Computed values

When monoclinic ordered Cd1.5Zn0.5SnO4 (Pm) is calculated with GGA-PBEsol, the hole conductivity effective mass (directional harmonic mean) is 2.598 m₀. We ran GGA-PBEsol on BiAlO3 (R3m) (+3% biaxial strain in the (0001) plane) and found that its hole conductivity effective mass (directional harmonic mean) is 1.398 m₀, its strain-induced change in total energy is 21.35 meV atom⁻¹ and its ⟨σ_∥⟩ (tension positive) is 9.820 GPa. We ran GGA-PBEsol on trigonal ordered Sn0.2Si0.8C (P3m1) and found that its hole conductivity effective mass (directional harmonic mean) is 0.598 m₀. When tetragonal HfAl2BaO6 (I-42m) is calculated with revTPSS, the hole conductivity effective mass (directional harmonic mean) is 0.943 m₀. We ran r²SCAN on orthorhombic Ta2O5 (Cmmm) (+1% biaxial strain in the (100) plane, other dimensions held) and found that its hole conductivity effective mass (directional harmonic mean) is 2.187 m₀, its strain-induced change in total energy is 4.811 meV atom⁻¹ and its ⟨σ_∥⟩ (tension positive) is 5.865 GPa. When orthorhombic ordered HfSn0.5Ge0.5O4 (Cmmm) is calculated with GGA-PBEsol, the hole conductivity effective mass (directional harmonic mean) is 1.721 m₀, the Voigt–Reuss–Hill shear modulus is 106.1 GPa, the aggregate Young's modulus Y (VRH) is 273.7 GPa, the Poisson's ratio (Hill) is 0.290 and the polycrystalline longitudinal sound velocity is 6.661 km/s. We ran GGA-PBE on Hf3Si3N8 (R3) and found that its hole conductivity effective mass (directional harmonic mean) is 1.978 m₀. When hexagonal Sr2H3NO6 (P-62m) is calculated with r²SCAN (remark: doubtful), the hole conductivity effective mass (directional harmonic mean) is 4.257 m₀. When orthorhombic ZrSc2GeO7 (Cmc21) is calculated with GGA-PBE (remark: doubtful), the hole conductivity effective mass (directional harmonic mean) is 2.159 m₀. We ran rSCAN on cubic perovskite CaHfO3 (Pm-3m) (remark: doubtful) and found that its hole conductivity effective mass (directional harmonic mean) is 1.333 m₀. When ScGe2TaO8 (I-4) is calculated with GGA-PBE (remark: doubtful), the hole conductivity effective mass (directional harmonic mean) is 1.504 m₀. When rhombohedral AlScLa2O6 (R-3) (+1.6% biaxial strain in the (0001) plane) is calculated with GGA-PBEsol, the hole conductivity effective mass (directional harmonic mean) is 0.984 m₀, the strain-induced change in total energy is 6.691 meV atom⁻¹ and the ⟨σ_∥⟩ (tension positive) is 5.815 GPa. We ran rev-vdW-DF2 on GeBi2Te4 (R-3m) (+1% biaxial strain in the (0001) plane) and found that its hole conductivity effective mass (directional harmonic mean) is 0.088 m₀. When LiCaHGeO4 (P21) (on the lattice of LiCaHSiO4) is calculated with PBE+D3(BJ), the hole conductivity effective mass (directional harmonic mean) is 1.718 m₀. When monoclinic Hf4N4SO (Cm) is calculated with GGA-PBE, the hole conductivity effective mass (directional harmonic mean) is 2.815 m₀. When Na2PtO2 (Immm) is calculated with LDA (remark: doubtful), the hole conductivity effective mass (directional harmonic mean) is 2.327 m₀. When nitratine (NaNO3) (-1% uniaxial strain along [11-20]) is calculated with GGA-PBE (remark: doubtful), the hole conductivity effective mass (directional harmonic mean) is 6.904 m₀. When cubic perovskite CaSnO3 (Pm-3m) is calculated with r²SCAN (remark: doubtful), the hole conductivity effective mass (directional harmonic mean) is 1.035 m₀. When tetragonal BaHI (P4/nmm) (+1.12% shear strain between [100] and [001]) is calculated with LDA, the hole conductivity effective mass (directional harmonic mean) is 0.651 m₀, the strain-induced change in total energy is 0.211 meV atom⁻¹ and the shearing stress is 0.232 GPa. We ran PBE+U on tetragonal TiMgO3 (P4mm) (at 15 GPa) (remark: doubtful) and found that its hole conductivity effective mass (directional harmonic mean) is 1.436 m₀. When orthorhombic CaCO3 (Pnma) is calculated with r²SCAN (remark: doubtful), the hole conductivity effective mass (directional harmonic mean) is 2.769 m₀. We ran r²SCAN on tetragonal ZrGeO4 (I-4m2) and found that its hole conductivity effective mass (directional harmonic mean) is 5.319 m₀. When monoclinic SnSSe (Cc) (-0.8% uniaxial strain along [010]) is calculated with r²SCAN (remark: doubtful), the hole conductivity effective mass (directional harmonic mean) is 0.609 m₀. We ran GGA-PBE on orthorhombic VAgK2S4 (Fddd) and found that its hole conductivity effective mass (directional harmonic mean) is 1.316 m₀. We ran GGA-PBE on trigonal GaScCu2O4 (P-3m1) (remark: doubtful) and found that its hole conductivity effective mass (directional harmonic mean) is 1.079 m₀. When trigonal ordered MoS0.25Se1.75 (P3m1) (+1.6% biaxial strain in the (0001) plane, other dimensions held) is calculated with GFN1-xTB (tight binding) (remark: doubtful: it relaxed to a cell whose proportions differ from the given one's by over 8%), the hole conductivity effective mass (directional harmonic mean) is 1.417 m₀, the strain-induced change in total energy is 5.004 meV atom⁻¹ and the ⟨σ_∥⟩ (tension positive) is 2.426 GPa. We ran WC on trigonal ordered Mg0.25Zn0.75O (P3m1) (+0.8% uniaxial strain along [1-100]) and found that its hole conductivity effective mass (directional harmonic mean) is 0.655 m₀. We ran LDA on monoclinic Nb2ScLaO8 (C2) and found that its hole conductivity effective mass (directional harmonic mean) is 1.896 m₀. When monoclinic PbGe3S4 (Pm) is calculated with GGA-PBEsol, the hole conductivity effective mass (directional harmonic mean) is 1.740 m₀. When tetragonal Ti3CaSr2O9 (P4/mmm) (at 4.5 GPa) is calculated with LAK (remark: doubtful), the hole conductivity effective mass (directional harmonic mean) is 1.150 m₀. We ran PBE+D3(BJ) on rhombohedral Na3SI (R3) (on the lattice of Ag3SI) and found that its hole conductivity effective mass (directional harmonic mean) is 0.767 m₀. We ran rSCAN on NaLaTi2S6 (Amm2) and found that its hole conductivity effective mass (directional harmonic mean) is 0.587 m₀.